Calculated properties

Calculations on the Y-Ga compound YGa3 (space group P6_3/mmc) with r²SCAN yield a distance between nearest gallium atoms of 2.73 Å and a shortest Y–Ga distance of 3.04 Å.